Within rev-vdW-DF2, the reaction TiCpCl3* + H* → TiCpCl2* + HCl* on Al-terminated γ-TiAl(110) (remark: this method puts whole depositions too far uphill) is found to have a reaction energy E_rxn, non-interacting separate adsorbates of 0.79 eV.
dissociation of adsorbed Mo(cyclo[C(CH2)CHCHCHCHCH]) into Mo* and cyclo[C(CH2)CHCHCHCHCH]* on Mo(110) was studied in optB88-vdW//rev-vdW-DF2 (remark: this method puts whole depositions too far uphill), where its reaction energy E_rxn, non-interacting separate adsorbates equals -0.09 eV.
surface decomposition of AlH(CH3)F* to Al(CH3)F* + H* on the Al termination of RuAl(100) was studied in r2SCAN+rVV10//rev-vdW-DF2 (remark: this method puts whole depositions too far uphill), where its reaction energy E_rxn, non-interacting separate adsorbates equals 1.04 eV.
Within r2SCAN+rVV10//rev-vdW-DF2, the CH3N* ⟶ CH3* + N* dissociation on the mixed Ru/Si-terminated (110) facet of RuSi (CsCl type) (remark: not checked against measurements) is found to have a reaction energy E_rxn, non-interacting separate adsorbates of 0.80 eV.
Within rev-vdW-DF2//r2SCAN+rVV10, the reaction O-H* + HfCl4 → O-HfCl3* + HCl on OH-covered wurtzite CoO(0001) (5.7 bridging OH/nm²) as a model for the native oxide on Co (A = 1.40 nm² per cell) (remark: not checked against measurements; other bonds change too; this method nearly closes the oxide's gap) is found to have an E(adsorbed products) − E(separated reactants) of -1.81 eV, a reaction energy from the separated reactants to the separated products of -1.47 eV and a ΔE_des (gaseous product) of 0.35 eV.
Within optB88-vdW//rev-vdW-DF2, the reaction Al(Me-amd)(CH3)* → Al(CH3)* + Me-amd* on Al-terminated θ-CuAl2(001) (Me-amd: N,N'-dimethylacetamidinate) (remark: this method puts whole depositions too far uphill) is found to have a reaction energy E_rxn, non-interacting separate adsorbates of 0.40 eV.
Within RPBE//rev-vdW-DF2, the reaction HI* + O* → OH* + I* on Ru(0001) precovered with 11.8 O per nm² (1.02 nm² cell) (remark: not checked against measurements) is found to have a reaction energy E_rxn, non-interacting separate adsorbates of -1.16 eV.
Co(C2H5)Cl* + H* → CoCl* + C2H6* on Co(0001) was studied in RPBE//rev-vdW-DF2 (remark: this method puts whole depositions too far uphill), where its reaction energy E_rxn, non-interacting separate adsorbates equals -0.52 eV.
Within r2SCAN+rVV10, the reaction Si-N + H2 → Si-H + H-N of one molecule with one Si-N bond in SiOCN glass (H atomic fraction 11%, model stoichiometry Si40O40N18C10H14) (for one typical Si–N bond of length 1.71 Å, Si bound to 1 O and 3 N, departing N bound to 3 Si, Si–N–Si angles of 117° and 135° to this bond) (remark: this method missed its lab check on reaction energies; the glass is a bond-switching model; the attacked bond doesn't fully break) is found to have an energy of reaction from the separated gas molecule and glass, negative when energetically favored of 2.06 eV.
The reaction O-H* + MoCl5 → O-MoCl4* + HCl at a full inhibitor layer of methanesulfonic acid (bound by MeSO3H + OH* → CH3SO3* + H2O; 3.4 per nm²), less one molecule per cell, on OH-terminated amorphous SiO2 (4.1 OH nm⁻²) (A = 1.45 nm² per cell) was studied in optB88-vdW//r2SCAN+rVV10 (remark: not checked against measurements; one patch of a glass that a learned potential made; the separated products may be too high; the slab has a lower form), where its reaction energy from the separated reactants to the separated products equals 0.17 eV.
The reaction O-H* + MoO2Cl2 → O-MoO2Cl* + HCl at a full inhibitor layer of (dimethylamino)trimethylsilane (bound by SiMe3(NMe2) + H* → SiC3H9* + C2H7N; 2.7 per nm²), less one molecule per cell, on amorphous MoO3 with an OH density of 4.1 nm⁻², as a model of native Mo oxide (A = 1.46 nm² per cell) was studied in rev-vdW-DF2//r2SCAN+rVV10 (remark: not checked against measurements; a structure isn't fully relaxed; one patch of a glass that a learned potential made), where its reaction energy from the separated reactants to the separated products equals 0.25 eV.
the reaction CH3NC(CH2)NCH3* → CH3NCNCH3* + CH2* on Si-terminated CoSi2(111) was studied in optB88-vdW//rev-vdW-DF2 (remark: not checked against measurements), where its reaction energy E_rxn, non-interacting separate adsorbates equals 0.13 eV.
the bond scission of adsorbed SiICH3 that gives CH3* and SiI* on Si-terminated MoSi2(112) with the tetragonal crystal structure was studied in rev-vdW-DF2 (remark: not checked against measurements; the surface itself rearranges), where its reaction energy E_rxn, non-interacting separate adsorbates equals -0.16 eV.
SiClI(a) → SiI(a) + Cl(a) on CoSi(100)-Co/Si was studied in rev-vdW-DF2 (remark: not checked against measurements), where its reaction energy E_rxn, non-interacting separate adsorbates equals -0.06 eV.
the reaction MoCl5* + Si* → MoCl4* + SiCl* on Si-terminated Mo3Si(110) was studied in RPBE//rev-vdW-DF2 (remark: this method puts whole depositions too far uphill), where its reaction energy E_rxn, non-interacting separate adsorbates equals -0.43 eV.
Within HSE06-D3(BJ)//r2SCAN+rVV10, the reaction Si3H8(g) → Si2H5* + SiH3* (dissociative adsorption) at the two atoms of one dimer (bare Ge and bare Ge) on otherwise Cl-saturated Ge(001)(2×1) (A = 2.56 nm² per surface cell) (remark: not checked against measurements; one fragment hasn't reached its own site; other bonds change too) is found to have an E_rxn (product vs. separated reactants) of -0.97 eV.
Within rev-vdW-DF2, the reaction CoI* → Co* + I* on Al/Co-terminated CoAl(110) (remark: this method puts whole depositions too far uphill; the program warned about an electronic state) is found to have a reaction energy E_rxn, non-interacting separate adsorbates of -0.26 eV.
Within r2SCAN on r2SCAN+rVV10 geometries, the reaction S-S + HF → S-F + H-S of one molecule with one S-S bond in non-crystalline GeS2 (at one 2.05 Å bond picked as typical, with the attacked S bonded to 1 S and 1 Ge, and the leaving S to 2 S at an angle of 107° to the bond) (remark: the same calculation in r2SCAN+rVV10 missed its lab check on reaction energies; a learned potential made the glass) is found to have an energy of reaction from the separated gas molecule and glass, negative when energetically favored of 1.45 eV.
the reaction of surface-bound MoO(NH)Cl with one hydrogen adatom that leaves MoO(NH) and HCl adsorbed on the Mo/N-terminated (001) face of beta-phase Mo2N was studied in optB88-vdW//rev-vdW-DF2 (remark: this method puts whole depositions too far uphill), where its reaction energy E_rxn, non-interacting separate adsorbates equals 1.52 eV.
Within rev-vdW-DF2, Al(C2H5)2* dissociation into Al(C2H5)* and C2H5* on the Al/Rh-terminated RhAl(110) surface (remark: this method puts whole depositions too far uphill) is found to have a reaction energy E_rxn, non-interacting separate adsorbates of -0.21 eV.
The reaction OH* + BuSH → SBu* + H2O (BuSH = butanethiol) on Si(100)-(2×1), with one OH and one H on each dimer, and every OH on the same side of the row (1.18 nm² cell) was studied in ωB97M-V//r2SCAN+rVV10 (remark: not checked against measurements), where its E(adsorbed products) − E(separated reactants) equals -0.65 eV, its reaction energy from the separated reactants to the separated products equals -0.12 eV, its net reaction energy with reactants and products at infinite separation and the surface annealed equals -0.24 eV and its ΔE_des (gaseous product) equals 0.53 eV.
the reaction Ir(C2H4)2(Cp)* + H* → Ir(C2H4)2* + CpH* on Ir(211) was studied in rev-vdW-DF2 (remark: this method puts whole depositions too far uphill), where its reaction energy E_rxn, non-interacting separate adsorbates equals -1.76 eV.
Within r2SCAN on r2SCAN+rVV10 geometries, the reaction Y-O + HF → Y-F + H-O of one molecule with one Y-O bond in non-crystalline Y2Si2O7 (on average for 3 bonds taken as representative) (remark: the same calculation in r2SCAN+rVV10 missed its lab check on reaction energies; a learned potential made the glass; the search is unsure in glasses with a metal; many such bonds gave no path; at some sites the attacked bond doesn't fully break) is found to have an energy of reaction from the separated gas molecule and glass, negative when energetically favored of -0.45 eV.
Within PBE0-D3(BJ) on r2SCAN+rVV10 geometries, the reaction Si-CH3 + NH3 → Si-NH2 + CH4 of one molecule with one Si-CH3 bond in carbon-doped oxide (SiCOH) with two CH3 for every three Si (amorphous Si27C18O45H54 model) (for one 1.83 Å Si–C bond selected for low transition-state energy, attacked Si coordinated by 3 O and 1 C, leaving C by 3 H and 1 Si, at 110°, 110° and 112° to the breaking bond) (remark: the same calculation in r2SCAN+rVV10 missed its lab check on reaction energies; the glass is a bond-switching model) is found to have a ΔEr (free gas + empty glass → reacted glass + free gaseous byproduct, < 0 if favorable) of -0.67 eV.
Within HSE06-D3(BJ)//r2SCAN+rVV10, the etch step *Al + *OH + HF(g) → *Al-F + H2O(g) (HF turning OH into H2O) on AlN(0001) with a mixed termination of 75% Al–OH and 25% Al–H2O (surface area of 1.00 nm² per cell) (remark: not checked against measurements; the polar slab has an unscreened field; the surface is metastable, as it has a lower form) is found to have a reaction energy from the separated reactants to the separated products of -0.49 eV, an E(adsorbed products) − E(separated reactants) of -0.75 eV and an energy to desorb the gaseous product of 0.26 eV.
Within rev-vdW-DF2//r2SCAN+rVV10, the reaction [C2H5S]* + HfCl4 → Cl* + [C2H5S]HfCl3 at a full inhibitor layer of ethanethiol (bound by EtSH → C2H5S* + ½ H2; 6.1 per nm²) on clean Cu(111) surface (A = 1.48 nm² per cell) (remark: not checked against measurements) is found to have an E(adsorbed products) − E(separated reactants) of 0.98 eV.
Within r2SCAN+rVV10//rev-vdW-DF2, the reaction Al(CH3)2Cl* → Al(CH3)2* + Cl* on W(110) (remark: this method puts whole depositions too far uphill) is found to have a reaction energy E_rxn, non-interacting separate adsorbates of -0.41 eV.
Within r2SCAN+rVV10//rev-vdW-DF2, CH3CH2CH2(a) → CH3CHCH2(a) + H(a) on Al3Sc(111)-Al/Sc (remark: not checked against measurements) is found to have a reaction energy E_rxn, non-interacting separate adsorbates of 0.03 eV.
Within r2SCAN+rVV10//rev-vdW-DF2, Al(CH3)ClF(a) → Al(CH3)Cl(a) + F(a) on IrAl(110)-Al/Ir (remark: this method puts whole depositions too far uphill) is found to have a reaction energy E_rxn, non-interacting separate adsorbates of 0.98 eV.
Within RPBE//rev-vdW-DF2, the reaction Al(N(CH3)2)3* + Ni(tmeda)Cl2* → Al(N(CH3)2)3Cl* + Ni(tmeda)Cl* on Al/Ni-terminated NiAl(110) (tmeda: tetramethylethylenediamine) (remark: this method puts whole depositions too far uphill) is found to have a reaction energy E_rxn, non-interacting separate adsorbates of -0.24 eV.
Within rev-vdW-DF2 on r2SCAN+rVV10 geometries, the reaction Hf-O + H2O → Hf-OH + H-O of one molecule with one Hf-O bond in amorphous Hf2Si2O5N2 (lowest found in a search over such bonds) (remark: the same calculation in r2SCAN+rVV10 missed its lab check on reaction energies; a learned potential made the glass; the search is unsure in glasses with a metal; the attacked bond doesn't fully break) is found to have an energy of reaction from the separated gas molecule and glass, negative when energetically favored of -2.25 eV.
the reaction of Al(CH3CH(CH2)CH3)3* with TiF4* to form Al(CH3CH(CH2)CH3)3F* and TiF3* on Al-terminated Al3Ti(110) was studied in rev-vdW-DF2 (remark: this method puts whole depositions too far uphill), where its reaction energy E_rxn, non-interacting separate adsorbates equals 0.33 eV.